Ru4Si3Ge (R3, No. 146), uniaxially strained by +2.4% along [1-100], zero transverse strain
functional: DFT (PBEsol)
energy relative to the unstrained cell: 8.347 meV/atom
uniaxial stress, positive in tension: 8.377 GPa

W-Ru-Ni-Al compound WRu2Ni3Al4 (P4mm, No. 99), uniaxial [110] strain of +3%
functional: DFT (PBEsol)
remark: doubtful
energy relative to the unstrained cell: 8.702 meV/atom

Ca-In compound Ca2In (Pnma, No. 62), +2% isotropic strain within the (001) plane
functional: PET-MAD-S 1.6 (machine-learned potential)
energy relative to the unstrained cell: 4.323 meV/atom
mean in-plane stress, positive in tension: 1.066 GPa

barium lanthanum magnesium sulfide (BaLa2MgS5) (I4/mcm, No. 140), uniaxial [110] strain of -1%
functional: PET-OMAD-S (machine-learned potential)
energy relative to the unstrained cell: 0.470 meV/atom
uniaxial stress, positive in tension: -0.618 GPa